* short-circuited Rh/PbTiO3/Rh heterostructure (tetragonal P4mm film, all layers (001)-oriented), 16 cation-plane slab terminated by TiO2 at the bottom and PbO at the top, Rh electrodes (fcc) strained in-plane to the film, abrupt interfaces, single-domain polarization: LDA on r2SCAN+rVV10 geometries (remark: not checked against measurements; carriers spilled into the film in r2SCAN+rVV10, so barriers and fields reflect a pinned band edge, not the interface; such voltages were far off in lab checks, mostly with the wrong sign) built-in voltage V_bi (top minus bottom electron barrier, D = 0) 0.66 V
* short-circuited TiN(111)/Hf0.5Zr0.5O2(001)/TiN(111) capacitor with a polar Pca2_1 film and Ti-terminated electrodes, 8 cation planes thick, ordered alloy, rock-salt TiN strained to fit the film, abrupt single-domain model, polarization counted from cubic fluorite, with Ta in place of all the outermost cations and 1/2 O added for each outermost cation at its top interface: PBEsol on r2SCAN+rVV10 geometries (remark: not checked against measurements; such voltages were far off in lab checks, mostly with the wrong sign) built-in voltage V_bi (top minus bottom electron barrier, D = 0) 0.58 V
* short-circuited IrO2(100)/Hf0.5Zr0.5O2(001)/IrO2(100) capacitor with a polar Pca2_1 film and O-terminated electrodes, 8 cation planes thick, ordered alloy, rutile IrO2 strained to fit the film, abrupt single-domain model, polarization counted from cubic fluorite, with 1/2 O removed and 1/2 F added for each outermost cation at its top interface: RPBE on r2SCAN+rVV10 geometries (remark: not checked against measurements; an electrode reconstructed; such voltages were far off in lab checks, mostly with the wrong sign) built-in voltage V_bi (top minus bottom electron barrier, D = 0) -0.39 V
* short-circuited TiN(111)/ZrO2(001)/TiN(111) capacitor with a polar Pca2_1 film and Ti-terminated electrodes, 8 cation planes thick, rock-salt TiN strained to fit the film, abrupt single-domain model, polarization counted from cubic fluorite, with 1/2 O removed for each outermost cation at its top interface: LDA on r2SCAN+rVV10 geometries (remark: not checked against measurements; a band edge is near the Fermi level in r2SCAN+rVV10, so carriers may spill into the film; electrons in the film probably pin an interface's barrier; such voltages were far off in lab checks, mostly with the wrong sign) built-in voltage V_bi (top minus bottom electron barrier, D = 0) -0.19 V